DFT results

ωB97X-D3(BJ) run on the gas-phase protolysis Nb(OH)3Cl2 + H2O → Nb(OH)4Cl + HCl finished: reaction entropy ΔSr (298 K, 1 bar) = -9.7 J/(mol K), ΣZPE(products) − ΣZPE(reactants) = -7.3 kJ mol⁻¹
ωB97X-D3(BJ) run on gas-phase formation of Ga(CH3O)2F and HF from Ga(CH3O)F2 and CH3OH by protonolysis finished: reaction entropy ΔSr (298 K, 1 bar) = -24.1 J/(mol K), ΣZPE(products) − ΣZPE(reactants) = -6.2 kJ mol⁻¹